Calculated properties

| crystal | theory | remark | base-10 logarithm of the forward reaction rate constant in s⁻¹ at 200 °C | base-10 logarithm of the forward reaction rate constant in s⁻¹ at 300 °C | base-10 logarithm of the forward reaction rate constant in s⁻¹ at 400 °C | common logarithm of the rate constant of the back reaction in s⁻¹ per site, at 300 °C and unit coverages |
|---|---|---|---|---|---|---|
| the reaction CH3C(CH)O* → CH3CO* + CH* on Ru(0001) | harmonic transition-state theory on optB88-vdW//rev-vdW-DF2 | the same calculation in rev-vdW-DF2 missed its lab check on barriers | 7.4 | 8.2 | 8.8 | 5.3 |
| the reaction cyclo[CCCHCHCHCH]* → cyclo[CCCCHCHCH]* + H* on Mo(321) | harmonic transition-state theory on optB88-vdW//rev-vdW-DF2 | the same calculation in rev-vdW-DF2 missed its lab check on barriers | 4.0 | 5.6 | 6.7 | 4.4 |